DFT results

formula & case & method & remark & quadrupole coupling C_Q of ¹¹⁵In [MHz] \\
\hline
amorphous oxide of In and Zn in the atomic ratio 1:1 & In atom (bonded to 5 O; 3.20 Å from the defect) at an O vacancy holding one H (charge -1; as H on metal; the missing O was bonded to 2 In and 1 Zn; nearest metals In at 1.6 Å, In at 1.8 Å, Zn at 2.3 Å, In at 3.2 Å and In at 3.3 Å) & HSE06 on r2SCAN geometries & such values missed their lab check, which had only other elements; a learned potential made the glass; the structure isn't a minimum in HSE06; it may ionize in a larger cell; metals trap two of the electrons, and in HSE06 such forms are almost never as stable as charge +1 & 310 \\